Ba3SrSb4H4 (P1) was studied in GGA-PBEsol (remark: doubtful: the cell and its end members may not have kept one structure), where its energy relative to the composition-weighted average of BaSbH and SrSbH in their P1 forms equals 7.172 meV per atom.